According to HSE06@PBE, ZrP2S6 [Fdd2, No. 43] (-2.4% biaxial strain in the (100) plane) has a computed E_g^dir of 3.301 eV.